- pristine (001) facet of C54-type TiSi₂, surface Ti atom (bonded to 8 Si, and to N of the adsorbate; 0.1 Å above the adsorbate-free surface's top heavy atom; one of 2 alike) beside intact adsorbed Hf(NMe2)4, coverage = 0.64/nm2: r2SCAN ΔSCF on r2SCAN+rVV10 geometries (remark: its lab check passed, but had no case like this; the thin slab distorts; the surface is metastable, as it has a lower form) binding energy offset of the titanium 2p3/2 photoemission peak from the substrate's own peak 0.85 eV, initial-state Ti 2p3/2 chemical shift referenced to the substrate signal 1.15 eV, final-state relaxation term in BE(Ti 2p3/2) − BE(substrate Ti 2p3/2) -0.30 eV